Calculated properties

| crystal | space group | case | functional | result |
|---|---|---|---|---|
| (112̄6) Cd₃PdRb surface | R3̄m, #166 | - | r2SCAN+rVV10 | specific surface energy 0.64 J/m2 |
| c-sodium tetraselenophosphate | - | - | r2SCAN | optical dielectric constant calculated with r2SCAN 4.82 |
| Zr₂HfO₆ | Pnnm, #58 | neutral oxygen vacancy, O-rich | r2SCAN | defect formation energy 7.21 eV |
| GaHg₂AgS₄ | I4̄2m, #121 | - | HSE06 | mean atomic volume 23.8 Å3/atom |